{"formula": "Si2N2O in the amorphous state", "case": "reaction Si-N + HBr → Si-Br + H-N of one molecule with one Si-N bond, at one 1.78 Å bond picked as typical, with the attacked Si bonded to 1 O and 3 N, and the leaving N to 3 Si at angles of 123° and 123° to the bond, in the product", "xc": "r²SCAN+rVV10", "remark": "a learned potential made the glass; the molecule splits at another bond first; the attacked bond doesn't fully break", "d(Si–N) between the attacked and leaving atoms [Å]": 2.11, "distance of the molecule's bromine atom from the attacked silicon atom [Å]": 2.36, "interatomic distance between the reacting molecule's Br and the migrating H [Å]": 3.78, "distance d(N–H) between the leaving and transferred atoms [Å]": 1.03}